AgAuPt7Pd2 (No. 8) | r²SCAN | mean distance from Au to its 12 nearest neighbours: 2.824 Å | mean distance from Pt to its 12 nearest neighbours: 2.804 Å
Au3Pd5Rh (No. 44) | r²SCAN | mean distance from Au to its 12 nearest neighbours: 2.817 Å
AuRu3Ir4Ca4 (No. 10) | r²SCAN | mean distance from Au to its 12 nearest neighbours: 2.926 Å | mean distance from Ru to its 12 nearest neighbours: 2.901 Å
AuAg5Pt9 (No. 8) | GGA-PBEsol | mean distance from Au to its 12 nearest neighbours: 2.804 Å | mean distance from Ag to its 12 nearest neighbours: 2.803 Å
Au3Pt2Cr3 (No. 65) | r²SCAN (remark: not the ground state) | mean distance from Au to its 12 nearest neighbours: 2.839 Å
AuAg3Pd4Pt (No. 44) | r²SCAN | mean distance from Au to its 12 nearest neighbours: 2.836 Å
Au2Pd6V (No. 12) | GGA-PBEsol | mean distance from Au to its 12 nearest neighbours: 2.755 Å
AuRhTa12Sb2 (No. 25) | r²SCAN | mean distance from Au to its 12 nearest neighbours: 2.919 Å
Au3AgTi2 (No. 74) | r²SCAN | mean distance from Au to its 12 nearest neighbours: 2.950 Å
AlAuAg4Cu3 (No. 8) | r²SCAN | mean distance from Au to its 12 nearest neighbours: 2.795 Å | mean distance from Cu to its 12 nearest neighbours: 2.770 Å
Au2AgCa3PSb2 (No. 38) | r²SCAN | mean distance from Au to its 12 nearest neighbours: 3.156 Å
Au2Pd6Nb (No. 71) | r²SCAN | mean distance from Au to its 12 nearest neighbours: 2.830 Å
Ag3AuGa3 (Amm2) | r²SCAN | mean distance from Au to its 12 nearest neighbours: 2.893 Å
Pd2Pt5Au3Ag (Cm) | r²SCAN | mean distance from Au to its 12 nearest neighbours: 2.835 Å | mean distance from Pt to its 12 nearest neighbours: 2.828 Å
Au7PdNb (No. 44) | r²SCAN | mean distance from Au to its 12 nearest neighbours: 2.911 Å
Zn3Au4Pd2Mg3 (No. 44) | GGA-PBEsol | mean distance from Au to its 12 nearest neighbours: 2.870 Å